We ran r²SCAN+rVV10 on Si(OEt)4 adsorbed on bare monoclinic HfO2(-111) (non-dissociative adsorption, θ = 0.76 nm⁻²) and found that its shortest interfacial O-Hf bond, adsorbate O to substrate Hf is 2.23 Å, its shortest interfacial Si-O bond, adsorbate Si to substrate O is 1.74 Å, its largest Δr(Si–O) upon adsorption is 0.121 Å and its largest Δr(C–O) upon adsorption is 0.024 Å.